| Crystal | Symmetry | Case | Functional | Remark | Result |
|---|---|---|---|---|---|
| tetragonal FeIr₂Ti₃(1 1 0) slab | No. 123 | film 6.2 angstroms in thickness | PET-OMat-S (machine-learned potential) | - | E_surf 2.20 J/m² |
| monoclinic GeO₁₀SiSn₂Zn₂ | No. 5 | - | LAK | doubtful: it includes the strain energy of another functional's geometry | ΔE_mix vs. C2/c ZnSnGeO₅ and C2/c ZnSnSiO₅ 5.428 meV atom⁻¹ |